Computed values

HSE06 run on wurtzite AlN in P63mc, Si on Al's site next to Ti on Al's site, charge -1, spin 3/2, about C1 symmetry, nucleus: Al with 4 N at 1.80 to 1.90 Å, 3.19 Å from the atom with the most spin finished: ²⁷Al quadrupolar coupling constant = -5.82 MHz, quadrupole asymmetry parameter = 0.40, Voronoi spin population of the atom = 0.017 electrons, s-orbital spin population in the atom's PAW sphere = 0.005 electrons, atomic p spin population ρ_p (PAW sphere) = 0.005 electrons, N_d↑ − N_d↓ in the atom's PAW sphere = 0.002 electrons
DD-PBE0 on HSE06 geometries run on alpha-Al₂O₃, Tc-on-Al substitution, charge 0, spin 1, about C1 symmetry, nucleus: Al with 6 O at 1.85 to 1.96 Å, 2.84 Å from the atom with the most spin finished: ²⁷Al quadrupolar coupling constant = -1.87 MHz, Voronoi spin population of the atom = 0.002 electrons